DFT-PBEsol run on Zr5TiSi4 [P4/m] finished: formation enthalpy = -0.94 eV per atom
r2SCAN+rVV10 run on Ir₂Pd₂Co₃NiSi₄ [Fmm2, orthorhombic] finished: electronic DOS in a window of about ±0.4 eV centered on the Fermi energy = 0.825 states/eV per atom, formation energy referenced to the P4mm phases of IrPdNi₂Si₂ and IrPdCo₂Si₂ = 17.04 meV per atom
DFT (r2SCAN) run on magnesium chromate [C2/m, monoclinic], neutral Va_Mg defect (site 2 of 2), 24-atom cell, from the pure elements finished: defect formation energy = 9.82 eV
hybrid DFT (HSE06) run on Ag₃Sn, (100) thin film, about 9 Å thick ({11-20} on the underlying hexagonal axes), with Pd for the outermost Ag finished: calculated band-gap energy = 0.00 eV
MACE-MPA-0 (machine-learned potential) run on Zr₄NiZn₃ [P4/mmm, tetragonal], Cu_Zn defect (site 2 of 2), 1 in 12 finished: energy of substitution = 0.35 eV
DFT (r2SCAN) run on HfPtNiZn [I-4m2] finished: electronic DOS in a window of about ±0.4 eV centered on the Fermi energy = 0.440 states/eV per atom
DFT (r2SCAN) run on Cs₂InCl₅ [I4mm, tetragonal] finished: length of lattice vector a = 7.715 Å, c = 9.784 Å
DFT (LDA) run on ScIn₄N₅ [Cm, monoclinic], Al_In defect (site 4 of 4), 1 in 12 finished: calculated largest eigenvalue gap in the neighborhood of the Fermi level = 0.711 eV, calculated gap between the highest occupied and lowest unoccupied levels = 0.711 eV
HSE06+D3(BJ) run on CaP₂O₄H₄ [C2/c, monoclinic], Cl_O defect (2-fold site), 1 in 16 finished: calculated largest eigenvalue gap in the neighborhood of the Fermi level = 2.437 eV, calculated gap between the highest occupied and lowest unoccupied levels = 2.420 eV, total spin moment per cell = 1 Bohr magnetons, largest local magnetic moment (spin contribution) = 0.173 Bohr magnetons
DFT-PBEsol run on Mn2Co5RhAl8 [I4/mmm] finished: electronic DOS in a window of about ±0.4 eV centered on the Fermi energy = 0.506 states/eV per atom, spin polarisation of the electronic states near the Fermi level = -22.16 %, largest local magnetic moment (spin contribution) = 1.942 Bohr magnetons, formation energy referenced to the P4/mmm phases of MnCo₃Al₄ and MnRh₃Al₄ = 8.911 meV per atom
vdW-DF2 run on RuCu₄Al₁₀ [I4/mmm, tetragonal], Sn_Al defect (site 1 of 3), 1 in 20 (remark: doubtful: it includes the strain energy of another functional's geometry) finished: energy of substitution = 1.20 eV
DFT (r2SCAN) run on ScNi2Ag [P4/mmm] finished: electronic DOS in a window of about ±0.4 eV centered on the Fermi energy = 0.421 states/eV per atom
hybrid DFT (HSE06) run on Pd₂Au₂Al [I4/mmm, tetragonal] finished: electronic DOS in a window of about ±0.4 eV centered on the Fermi energy = 0.251 states/eV per atom
mBEEF run on CaSc₂Pd₂ [P4/mbm, tetragonal], neutral Hᵢ defect, 30-atom cell finished: electronic DOS in a window of about ±0.4 eV centered on the Fermi energy = 0.745 states/eV per atom
DFT (r2SCAN) run on Mg₂Hg₂SeTe₃ [Cm, monoclinic] finished: cell volume per atom = 33.0 Å^3/atom
DFT (r2SCAN) run on Y5AsSb4 [I4/mmm], (001) surface, 15.1 Å film finished: calculated band-gap energy = 0.00 eV